Calculated properties

formula & symmetry & case & functional & result \\
\hline
Mo3VS5Se3 & No. 156 & neutral molybdenum vacancy (site 3 of 3), 36-atom simulation cell & PBEsol+DMFT & max. long-lived d moment (PM state) 0.508 μB; largest equal-time local magnetic moment of any d shell 1.841 μB \\
TiMnCoSn & No. 216 & neutral antisite manganese on the titanium sublattice, 32-atom simulation cell & PBEsol+DMFT & max. long-lived d moment (PM state) 3.211 μB; largest equal-time local magnetic moment of any d shell 3.431 μB \\
TiPt8 & No. 139 & lithium incorporated on the platinum sublattice (next to 11 Pt and 1 Ti), with 6.25% lithium & PBEsol+DMFT & max. long-lived d moment (PM state) 0.066 μB; largest equal-time local magnetic moment of any d shell 1.543 μB \\
Tl2VF6 & No. 225 & neutral antisite thallium on the vanadium sublattice, 36-atom simulation cell & PBEsol+DMFT & max. long-lived d moment (PM state) 0.856 μB; largest equal-time local magnetic moment of any d shell 1.419 μB \\
Y2IrRh & No. 123 & neutral iridium vacancy, 32-atom simulation cell & PBEsol+DMFT & max. long-lived d moment (PM state) 0.081 μB; largest equal-time local magnetic moment of any d shell 1.182 μB \\
NiMoO4 & No. 63 & (110) surface, 14.1 Å thick layer & PBEsol+DMFT & max. long-lived d moment (PM state) 1.854 μB; largest equal-time local magnetic moment of any d shell 1.899 μB \\
NbRhSb & No. 216 & (110) surface, 6.5 Å thick layer & PBEsol+DMFT & max. long-lived d moment (PM state) 0.327 μB; largest equal-time local magnetic moment of any d shell 1.813 μB; m*/m_band 1.245 \\
Hf2MoGa5 & No. 139 & neutral antisite gallium on the molybdenum sublattice, 32-atom simulation cell & PBEsol+DMFT & max. long-lived d moment (PM state) 0.241 μB; largest equal-time local magnetic moment of any d shell 1.736 μB \\